Calculated properties

With r²SCAN+rVV10, we obtain for a slab model of the orthorhombic Pca21 Hf$_{0.5}$Zr$_{0.5}$O$_{2}$ (011) surface (free-standing, 8 cation layers) (polar axis c, Hf and Zr in alternate planes, with 2 × (F⁻ added on the positive face and O replaced by F on the negative face) per 37 Å² cell, faces named by its polarization as cut) (remark: not checked against measurements; the film left that phase as it relaxed, and what it became depends on the search) a cation Bader charge averaged over cation layer 1 (layer 1 at the positive polar face) of 2.64 e, a cation Bader charge averaged over cation layer 2 (layer 1 at the positive polar face) of 2.67 e, a cation Bader charge averaged over cation layer 3 (layer 1 at the positive polar face) of 2.66 e, a cation Bader charge averaged over cation layer 4 (layer 1 at the positive polar face) of 2.67 e, a cation Bader charge averaged over cation layer 5 (layer 1 at the positive polar face) of 2.67 e and a cation Bader charge averaged over cation layer 6 (layer 1 at the positive polar face) of 2.66 e.

Calculations on a free-standing (001) film of 6 cation layers cut from monoclinic (P21/c) ZrO2 (with 2 NH3 taken up on each face per 27 Å² cell) with r²SCAN+rVV10 (remark: not checked against measurements) yield an average cation Bader charge in cation layer 1 from the surface (averaged over both surfaces) of 2.63 e, an average cation Bader charge in cation layer 2 from the surface (averaged over both surfaces) of 2.67 e and an average cation Bader charge in cation layer 3 from the surface (averaged over both surfaces) of 2.67 e.

With r²SCAN+rVV10, we obtain for a free-standing (-111) film of 8 cation layers cut from monoclinic (P21/c) HfO2 (bare) (remark: not checked against measurements) an average cation Bader charge in cation layer 1 from the surface (averaged over both surfaces) of 2.62 e, an average cation Bader charge in cation layer 2 from the surface (averaged over both surfaces) of 2.66 e, an average cation Bader charge in cation layer 3 from the surface (averaged over both surfaces) of 2.66 e and an average cation Bader charge in cation layer 4 from the surface (averaged over both surfaces) of 2.66 e.